Sr4Zn2Ge (Pnma), (010) surface / PET-MAD, on structures that it relaxed and DFT didn't (remark: on (010), with the saddle 0.08 eV below the gas) / dissociative adsorption barrier of gas-phase NH3 (MLIP, on MLIP-relaxed structures): 0.00 eV